compound; symmetry; case; theory; remark; result
TaMo4Si3; C2/c; neutral Ta vacancy, 32-atom cell, from the pure elements; HSE06; doubtful: it includes the strain energy of another functional's geometry; formation energy 1.64 eV
Cd3ZnS2Te2; #156; (11-20) facet, 10.7 Å slab; LDA; doubtful: it includes the strain energy of another functional's geometry; surface energy 0.32 J/m²
sodium tin tribromide; #36; freestanding sheet, 1-layer; HSE06; -; calculated smallest direct gap 3.331 eV
ScZr4N5; #87; (110) facet, 20.3 Å slab; PBEsol; -; work function 2.37 eV
δ-Al3Ni2; -; -; r²SCAN; -; density of states within about 0.4 eV of the Fermi level 0.269 states/eV per atom
Ta2NbMoSe8; #187; -; rVV10; -; density of states within about 0.4 eV of the Fermi level 0.568 states/eV per atom
HfZrCSb; #164; (11-20) facet, 8.5 Å slab; r²SCAN; -; "mean distance to the nearest neighbour 2.389 Å; distance between the film's outermost nuclei 7.587 Å; shortest distance between two atoms 2.168 Å"
AlTiSiN; #186; (10-10) facet, 12.3 Å slab; LDA; doubtful: the cells may differ in a second way, such as a distortion that only some of them made, so their differences needn't come from the stated change; density of states within about 0.2 eV of the Fermi level 0.549 states/eV per atom
LaO2; #2; Cl_{O} (site 3 of 3), 1/18 substitution; PBEsol; -; substitution energy -0.52 eV
Sr2Ni3; Cmce; (110) surface, 4.5 Å film; r²SCAN; -; "mean distance to the nearest neighbour 2.593 Å; distance between the film's outermost nuclei 3.490 Å; shortest distance between two atoms 2.322 Å"
Zr2ZnAl; #139; (100) facet, 10.7 Å slab; HSE06; -; density of states within about 0.2 eV of the Fermi level 0.716 states/eV per atom
Ti5NbNi6Ag3; #8; dopants far apart; rev-vdW-DF2; doubtful: it includes the strain energy of another functional's geometry; interaction energy of the pair (negative for attraction) -0.017 eV